Simulation summary

Ti-decorated Σ3 (112)[1-10] coherent twin boundary of bcc W, sitting substitutionally on W positions, solute excess counted as 8.13 solute atoms per nm² | r2SCAN meta-GGA (remark: the solute's site lies off the boundary plane; the solute changed the boundary's structure) | shortest Ti-W distance 2.71 Å | shortest Ti-Ti distance 2.74 Å | Bader charge of the Ti solute 1.19 e | expansion normal to the boundary, relative to the clean one -0.04 Å